DFT results

Formula & Symmetry & Case & Functional & Remark & Result \\
\hline
bare Co(0001) & - & O atom (bonded to C, and to Co of the surface; one of 2 alike) of intact adsorbed CoCp(CO)2, coverage 1.19 per nm² & r²SCAN ΔSCF on r²SCAN+rVV10 geometries & not checked against measurements & ΔE$_{B}$(O 1s) + Φ(adsorbate-free surface), relative to gaseous (C5H5)Co(CO)2, O bonded to C -3.24 eV; initial-state part of the O 1s shift (relative to O bonded to C in gaseous CoCp(CO)2, after adding the adsorbate-free surface's work function) 0.02 eV; final-state (screening) part of the O 1s shift (relative to O bonded to C in gaseous CoCp(CO)2, after adding the adsorbate-free surface's work function) -3.26 eV \\
monoclinic HfO$_{2}$ & - & Mg–Y complex ($\mathrm{Mg_{Hf}}$–$\mathrm{Y_{Hf}}$), charge -1, atom: O with 1 O at 1.50 Å, 1 Mg at 2.08 Å, 1 Hf at 2.21 Å and 1 Y at 2.85 Å, 2.1 Å from the defect & HSE06 ΔSCF on r²SCAN geometries & such values missed their lab check & O 1s binding energy shift with respect to the corresponding site in the pristine bulk 2.17 eV; O 1s binding energy minus its site-averaged value in the defect-free lattice 1.91 eV \\
SiO$_{2}$ on Si$_{0.75}$Ge$_{0.25}$(001) pseudomorphic to Si & - & O atom (bonded to 2 Si at 1.63 to 1.66 Å with an angle of 130°; 3.4 Å from the defect's centre; 0.8 Å into the amorphous SiO2 from the interface) at a Si dangling bond (backed by three Si) (charge 0; spin moment 1 μB; 0.8 Å into the Si0.75Ge0.25 from the interface) in a stack & HSE06 ΔSCF & atoms' shifts narrowly missed their lab check; one small model of the interface; the alloy is an ordered stand-in; the mean of any spin-split line & ΔBE(O 1s) vs. the interior mean of defect-free amorphous SiO$_{2}$ -1.12 eV \\
amorphous SiO2 on amorphous InGaZnO4 & - & O atom (bonded to 1 N at 1.47 Å, 1 Ga at 1.93 Å and 1 In at 2.25 Å; bonded to the added N; 1.6 Å into the amorphous InGaZnO4 from the interface) at an O vacancy with added N (charge +1; 0.3 Å into the amorphous InGaZnO4 from the interface) in a stack & PBEsol ΔSCF on HSE06 geometries & atoms' shifts narrowly missed their lab check; one small model of the interface; includes a wider rearrangement of the stack & ΔBE(O 1s) vs. the interior mean of defect-free amorphous InGaZnO$_{4}$ 1.48 eV; O 1s initial-state shift with respect to the average binding energy in the interior of the amorphous InGaZnO$_{4}$ without the defect 1.09 eV; final-state contribution to the O 1s core-level shift relative to the mean line inside defect-free amorphous InGaZnO$_{4}$ 0.39 eV \\
(0001) GaN capped with Al$_{2}$O$_{3}$ & - & O atom (bonded to 2 Al at 1.80 to 1.87 Å and 1 Ga at 1.84 Å; 2.9 Å from the defect's centre; 0.7 Å into the amorphous Al2O3 from the interface at the Ga face (0001) of GaN) at an O vacancy with added 2 H (charge 0; 0.7 Å into the amorphous Al2O3 from the interface at the Ga face (0001) of GaN) in a stack & PBEsol ΔSCF on HSE06 geometries & atoms' shifts narrowly missed their lab check; one small model of the interface; the glass has partly ordered & O 1s CLS vs. the same atom with the defect absent 0.06 eV; O 1s binding-energy shift excluding final-state screening, vs. the same atom with no defect 0.08 eV; final-state (screening) contribution to the O 1s binding energy shift relative to the same atom in the defect-free structure -0.02 eV \\
amorphous In-Zn oxide (In:Zn = 2:1) & - & O atom (neighbours Zn at 1.96 Å (which has 4 O), In at 2.10 Å (6 O), In at 2.22 Å (5 O); 2.36 Å from the defect) at an O vacancy with one H 4.4 Å away (charge -1; as H on metal; the missing O was bonded to 2 In and 2 Zn; the metals nearest to the vacant site are In at 1.8 Å, In at 2.0 Å, Zn at 2.2 Å, Zn at 3.2 Å and In at 3.5 Å) & HSE06 ΔSCF on r²SCAN geometries & not checked against measurements; a learned potential made the glass; the structure isn't a minimum in HSE06; it may ionize in a larger cell; metals trap two of the electrons, and in HSE06 such forms are almost never as stable as charge +1; without the cell's charged background, about 0.2 eV higher per unit of positive charge & oxygen 1s core-level binding energy minus its mean value in the film without defects -1.15 eV \\
uncovered (110) face of molybdenum & - & O atom (in Cl3OW; bonded to W, and to Mo of the surface) of reacted WOCl4 (split into Cl3OW (on Mo) and Cl (on Mo)), at a coverage of 0.89/nm² & r²SCAN ΔSCF on r²SCAN+rVV10 geometries & not checked against measurements; other products may be lower & ΔBE(O 1s) vs. O bonded to W in WOCl$_{4}$(g) (adsorbate-free surface work function Φ added) -4.04 eV; O 1s BE shift, initial-state part (adsorbate-free surface WF added, reference: O bonded to W in gas-phase WOCl$_{4}$) -1.31 eV; electronic relaxation part of the work-function-corrected oxygen 1s XPS shift vs. O attached to W in WOCl$_{4}$ vapour (Φ of the adsorbate-free surface added) -2.73 eV \\
amorphous InGaO_x (In/Ga = 3/1) & - & O atom (neighbours Ga at 1.91 Å (which has 4 O), Ga at 2.03 Å (5 O), In at 2.31 Å (6 O), In at 2.34 Å (5 O); 2.53 Å from the defect) at an O vacancy holding one H (charge +1; as H on metal; the missing O was bonded to 3 In and 1 Ga; nearest metals In at 2.0 Å, In at 2.1 Å, Ga at 2.1 Å, In at 2.7 Å and Ga at 3.7 Å) & r²SCAN ΔSCF & not checked against measurements; a learned potential made the glass; without the cell's charged background, about 0.2 eV higher per unit of positive charge & oxygen 1s core-level binding energy minus its mean value in the film without defects 0.52 eV \\
(0001) face of hexagonal-phase La$_{2}$O$_{3}$ after hydroxylation, with OH at an areal density of 10.0 nm⁻² & - & surface O atom (bonded to H and 2 La, and to Al of the adsorbate; donating an H bond to O; 0.2 Å above the adsorbate-free surface's top heavy atom) beside the adsorbed product of the step O-AlEt2* + H2O → O-AlEt(OH)* + C2H6 (earlier: AlEt3 monomer binds at O-H and loses Et as C2H6), at a coverage of 0.83/nm² & HSE06 ΔSCF on r²SCAN+rVV10 geometries & its lab check passed, but had no case like this; one of several forms of this termination; the surface is metastable, as it has a lower form; the substrate's O line converged slowly; the product may have lower forms; a little less sure, as it converged slowly & ΔBE(O 1s) vs. the substrate peak 3.26 eV \\
amorphous GaZnO_x (Ga/Zn = 2/1) & - & O atom (of a hydroxyl; neighbours Zn at 1.98 Å (which has 3 O), Zn at 2.00 Å (4 O); H at 0.977 Å; 0.98 Å from the defect) at interstitial H (charge -1; as a hydroxyl; nearest metals Zn at 2.2 Å, Zn at 2.5 Å, Ga at 2.5 Å, Ga at 2.7 Å and Ga at 2.7 Å) & HSE06 ΔSCF on r²SCAN geometries & a learned potential made the glass; the structure isn't a minimum in HSE06; metals trap two of the electrons; includes a lasting rearrangement of the glass; without the cell's charged background, about 0.2 eV higher per unit of positive charge & oxygen 1s core-level binding energy minus its mean value in the film without defects 0.29 eV \\
amorphous In-Ga-Zn-O (In:Ga:Zn = 1:4:1) & - & O atom (neighbours Ga at 1.92 Å (which has 4 O), Zn at 1.95 Å (4 O), Ga at 2.00 Å (5 O), Ga at 2.01 Å (4 O); 2.87 Å from the defect) at an O vacancy (charge 0; the missing O was bonded to 2 Ga; nearest metals Ga at 1.7 Å, Ga at 1.7 Å, Zn at 2.7 Å, Ga at 2.9 Å and Zn at 3.1 Å) & HSE06 ΔSCF on r²SCAN geometries & not checked against measurements; a learned potential made the glass & oxygen 1s core-level binding energy minus its mean value in the film without defects 0.58 eV \\
alpha-SnO & P4/nmm & N on O's site next to interstitial H, charge 0, atom: O with 4 Sn at 2.10 to 2.26 Å, 4.0 Å from the defect & HSE06 ΔSCF on r²SCAN geometries & such values missed their lab check & O 1s core-electron binding energy shift (ΔCEBE) relative to the pristine lattice 0.35 eV \\